Calculated properties

formula  space group  method  result
La8 Pt2 S3 Se2 Te1  C2/m, #12  r2SCAN meta-GGA  mean S–neighbor distance (6 nearest neighbors) 3.017 angstrom; mean Te–neighbor distance (6 nearest neighbors) 3.161 angstrom
Cd1 Pb4 S2 Te3  Imm2, #44  HSE06 hybrid DFT  mean S–neighbor distance (6 nearest neighbors) 3.041 angstrom
Sc4CSeS2  Cmmm  r2SCAN meta-GGA  mean S–neighbor distance (6 nearest neighbors) 2.591 angstrom
La8 S5 Sb2 Se1  Fmmm, #69  r2SCAN meta-GGA  mean S–neighbor distance (6 nearest neighbors) 3.031 angstrom